At the r2SCAN+rVV10 level, rhombohedral CsBrF6 (cesium hexafluorobromate) (R-3) shows a crystal density of 3.99 g cm⁻³, a formation energy ΔE_cp relative to the most competing phases of -76 meV per atom and a crystal binding energy relative to isolated atoms of 2.59 eV per atom.